| Compound | Space group | Method | Remark | Highest-frequency Γ mode without LO–TO splitting [1/cm] |
|---|---|---|---|---|
| CrGe<sub>2</sub>F<sub>6</sub> | P-1, no. 2 | rVV10 | without LO-TO splitting | 489 |
| La<sub>2</sub>FeCoO<sub>6</sub> | R-3, no. 148 | PET-OMat-S+D3(BJ) (machine-learned potential) | without LO-TO splitting | 652 |
| ScPt<sub>2</sub>In | P4/mmm, no. 123 | GGA-PBEsol | without LO-TO splitting | 297 |
| SrLaCo | Cmcm, no. 63 | GGA-PBEsol | without LO-TO splitting | 186 |
| Ru<sub>2</sub>AlP | Cmcm, no. 63 | GGA-PBEsol | without LO-TO splitting | 476 |
| CoAgAl2 | Fm-3m | PET-OMat-S (machine-learned potential) | without LO-TO splitting | 272 |
| RaFAt | P4/nmm, no. 129 | PET-MAD-S 1.6 (machine-learned potential) | without LO-TO splitting | 202 |
| Sc<sub>3</sub>RhAu<sub>2</sub> | P4/mmm, no. 123 | GGA-PBEsol | without LO-TO splitting | 256 |
| Sr<sub>2</sub>Au<sub>3</sub>Ga<sub>6</sub> | P-62m, no. 189 | GGA-PBEsol | without LO-TO splitting | 227 |
| Zr<sub>2</sub>TiSe<sub>6</sub> | P-31m, no. 162 | rVV10 | without LO-TO splitting | 247 |
| Fe<sub>2</sub>Al | I4/mmm, no. 139 | GGA-PBEsol | doubtful: it relaxed to a cell whose proportions differ from the given one's by over 8%; without LO-TO splitting | 345 |
| CoPt4Ni4 | I4/mmm | EAM (force field) | without LO-TO splitting | 248 |
| Ag<sub>8</sub>Al<sub>3</sub> | C2/m, no. 12 | MACE-MPA-0 (machine-learned potential) | without LO-TO splitting | 203 |
| CrTi<sub>2</sub>MoN<sub>4</sub> | P3m1, no. 156 | GGA-PBEsol | without LO-TO splitting | 639 |
| BaSiF6 | Fm-3m | PET-MAD-S 1.6 (machine-learned potential) | without LO-TO splitting | 706 |
| Na<sub>2</sub>Li<sub>2</sub>PbSb<sub>2</sub> | R-3m, no. 166 | GGA-PBEsol | without LO-TO splitting | 284 |
| Pt<sub>2</sub>Pd<sub>3</sub>Cu | P4/mmm, no. 123 | EAM (force field) | without LO-TO splitting | 222 |
| Rb<sub>2</sub>AgCoCl<sub>6</sub> | P-3m1, no. 164 | WC | without LO-TO splitting | 340 |
| Sr3Zn2Sn2 | Immm | PET-OMat-S (machine-learned potential) | without LO-TO splitting | 188 |
| Ta<sub>2</sub>RuNiSi<sub>2</sub> | R3m, no. 160 | GGA-PBEsol | without LO-TO splitting | 334 |
| zinc perrhenate | P-3m1, no. 164 | SevenNet-l3i5+D3(BJ) (machine-learned potential) | without LO-TO splitting | 1010 |
| Sb<sub>2</sub>S<sub>2</sub>Te | R3m, no. 160 | SevenNet-0+D3(BJ) (machine-learned potential) | without LO-TO splitting | 247 |
| BaScIrO<sub>6</sub> | P312, no. 149 | SevenNet-l3i5 (machine-learned potential) | without LO-TO splitting | 667 |
| Sr<sub>5</sub>CaZn<sub>6</sub> | Cmmm, no. 65 | AM05 | without LO-TO splitting | 163 |
| Co<sub>2</sub>Pt<sub>2</sub>Ni<sub>3</sub> | I4/mmm, no. 139 | PET-OMat-S (machine-learned potential) | without LO-TO splitting | 257 |
| Sr<sub>2</sub>GaSbP | P2<sub>1</sub>/m, no. 11 | MACE-MPA-0 (machine-learned potential) | without LO-TO splitting | 323 |
| MnCo<sub>5</sub>Ga<sub>6</sub> | Immm, no. 71 | GGA-PBEsol | without LO-TO splitting | 290 |
| SrAuP | I41md | GGA-PBEsol | without LO-TO splitting | 309 |
| Ga<sub>2</sub>Al<sub>3</sub>As<sub>5</sub> | Cm, no. 8 | PET-OMAD-S (machine-learned potential) | without LO-TO splitting | 356 |
| Hf<sub>3</sub>N | R-3c, no. 167 | GGA-PBEsol | without LO-TO splitting | 538 |
| CaIrNiP<sub>2</sub> | I-4m2, no. 119 | optB88-vdW | without LO-TO splitting | 352 |
| Fe5Pt4Ni | Pmmm | PET-OMat-S (machine-learned potential) | without LO-TO splitting | 261 |